Simulation summary

When HfTa2 (Fd-3m) (on the lattice of HfV2) is calculated with PBEsol, the DOS at the Fermi level is 1.635 states/eV per atom.
We ran PW91 on ordered Mo0.25W0.75 (Fm-3m) (on the lattice of TaW3) (remark: doubtful: the k-mesh, or the interpolation on it, may be too coarse) and found that its DOS at the Fermi level is 0.557 states/eV per atom and its average electron speed at the Fermi level is 4.615 10⁵ m/s.
We ran PBE on GeSb (P4/mmm) and found that its DOS at the Fermi level is 0.527 states/eV per atom and its average electron speed at the Fermi level is 11.78 10⁵ m/s.
When KLaRuO4 (I4mm) (+4.5% biaxial strain in the (001) plane, other dimensions held) is calculated with PBE, the DOS at the Fermi level is 1.147 states/eV per atom, the energy relative to the unstrained structure is 49.86 meV/atom and the average in-plane stress (σxx + σyy)/2 (tensile > 0) is 10.22 GPa.
We ran PBE on PbVCO (P3m1) (+1.5% shear strain between [1-100] and [0001]) and found that its DOS at the Fermi level is 0.220 states/eV per atom, its average electron speed at the Fermi level is 4.863 10⁵ m/s, its energy relative to the unstrained structure is 0.070 meV/atom and its shear component of the stress tensor is 0.125 GPa.
We ran PBEsol on Ni2Ag3Cu2Ga (Pmmm) and found that its DOS at the Fermi level is 0.287 states/eV per atom.
When TaCuAl2 (I-4m2) is calculated with PBEsol, the DOS at the Fermi level is 0.729 states/eV per atom and the average electron speed at the Fermi level is 3.569 10⁵ m/s.
We ran PBE on B2NSb (P3m1) (+2% biaxial strain in the (0001) plane, other dimensions held) and found that its DOS at the Fermi level is 0.234 states/eV per atom, its energy relative to the unstrained structure is 7.504 meV/atom and its average in-plane stress (σxx + σyy)/2 (tensile > 0) is 4.926 GPa.